amorphous oxide with a metal composition of In:Ga:Zn = 1:1:4, O atom (bonded to 4 Zn; 3.36 Å from the defect) at an O vacancy holding two H (charge 0; as two H on metals; the missing O was bonded to 4 Zn; nearest metals Zn at 1.9 Å, Zn at 2.0 Å, Zn at 2.1 Å, Zn at 2.1 Å and Zn at 3.7 Å) / DFT (r2SCAN) (remark: such values missed their lab check; a learned potential made the glass; includes a lasting rearrangement of the glass) / ¹⁷O quadrupolar coupling constant C_Q 3.15 MHz / quadrupolar asymmetry parameter ηQ 0.43
sp²-bonded amorphous phase of BN, reaction B-N + NH3 → B-NH2 + H-N of one molecule with one B-N bond, at one 1.51 Å bond selected for low transition-state and product energies, attacked B coordinated by 3 N, leaving N by 3 B, B–N–B angles of 105° and 135° to the breaking bond / rev-vdW-DF2 on r2SCAN+rVV10 geometries (remark: barely checked against measurements; the glass is a bond-switching model; probably about 0.2 eV too low, to judge by coupled cluster on molecules; the highest of 2 saddles) / saddle-point energy (isolated molecule + pristine glass taken as zero) -0.51 eV
dissociation of adsorbed RuH(PF3)4 into adsorbed RuH(PF3)3 and PF3 on the Al-terminated RuAl(100) surface / harmonic transition-state theory on optB88-vdW//rev-vdW-DF2 (remark: the same calculation in rev-vdW-DF2 missed its lab check on barriers) / log10(kf/s⁻¹) at 200 °C 1.9 / log10(kf/s⁻¹) at 300 °C 3.9 / log10(kf/s⁻¹) at 400 °C 5.2
gas-phase dissociative ionization e⁻ + SiMe2Br2 → SiMe2Br⁺ + Br + 2 e⁻ / B2GP-PLYP-D3(BJ)//ωB97X-D3(BJ) (remark: not checked against measurements) / thermodynamic threshold energy at 0 K 10.75 eV
O adatom on Rh(110), 1.6 O atoms per nm², energetically preferred site / rev-vdW-DF2 (remark: this method missed its lab check on pure metals) / O adsorption energy E_ads referenced to gas-phase H2O minus H2 (negative values are exothermic) 0.10 eV
amorphous GeO2, reaction Ge-O + H2 → Ge-H + H-O of one molecule with one Ge-O bond, at one 1.77 Å bond picked for a low transition state and for a low product, with the attacked Ge bonded to 4 O, and the leaving O to 2 Ge at an angle of 114° to the bond / r2SCAN on r2SCAN+rVV10 geometries (remark: not checked against measurements; a learned potential made the glass) / relative energy ΔE of the reactant complex (free gas + empty glass = 0) 0.28 eV
InSb in F-43m, three-layer twin on (111), two-interface total / DFT (r2SCAN) / excess volume per unit fault area, ΔV/A 0.017 Å / −eΔφ across the fault, going toward the cation face (φ = electrostatic potential) 0.000 eV
amorphous InGaZnO4, O atom (bonded to 3 In and 1 Ga; to 2 In and 1 Ga without the defect; 2.62 Å from the defect) at an O vacancy holding two H (charge +2; as one H on metal and a hydroxyl; the missing O was bonded to 3 In and 1 Zn; nearest metals In at 2.0 Å, In at 2.3 Å, In at 2.4 Å, Zn at 2.4 Å and Zn at 3.0 Å) / DFT (r2SCAN) (remark: not checked against measurements; a learned potential made the glass; without the cell's charged background, about 0.2 eV higher per unit of positive charge; with the core hole its sign may differ) / initial-state O 1s core-level binding energy shift relative to the O average in the defect-free film 0.44 eV / initial-state O 1s core-level binding energy shift relative to the same atom in the defect-free structure 0.62 eV
TiSi(100)-Ti (FeB prototype), flat clean surface, surface termination: first layer 0.86 Å above second layer ((Si)), primitive in-plane cell / r2SCAN + Boltzmann transport (remark: this method missed its lab check on pure metals) / diffuse scattering fraction 1 - p (0 for specular scattering) 0.264 / dρ/d(1/t) per surface in the thick-film limit, averaged over transport directions 14.94 μΩ cm nm / dρ/d(1/t) per surface in the thick-film limit, J ∥ [010] 16.63 μΩ cm nm / dρ/d(1/t) per surface in the thick-film limit, J ∥ [001] 13.33 μΩ cm nm / diffuse fraction (1 − p) for the unrelaxed atomic positions, 0 for mirror-like reflection 0.236 / thickness-normalised excess resistivity Δρ·d for one surface of a thick film, 100% diffuse scattering 56.52 μΩ cm nm
wurtzite GaN, Au_i defect / r2SCAN with HSE06 band edges (remark: a lower state may be missing) / most positive stable charge 1 e / lower end of the stable charge-state range 0.00 e
polar o-phase (Pca21) HfO2 (101) film with 12 layers of metal ions and vacuum on both sides, polar c axis, 36 Å² surface cell with 3 H2O adsorbed per face and 1 H⁺ moved from the P+ face to the P− face / r2SCAN+rVV10 (remark: not checked against measurements) / mean Bader charge of H2O bound to no cations (at the polarization's negative face) -0.02 e / average bond length of H2O coordinated to 1 cation on the negatively polarized surface 2.23 Å / mean q_Bader of H2O bound to 1 cation (P− surface) 0.01 e
gas-phase dissociation ZnEtF⁺ → ZnEt + F⁺ / ωB97M-V//ωB97X-D3(BJ) (remark: not checked against measurements) / dissociation energy at 0 K 13.12 eV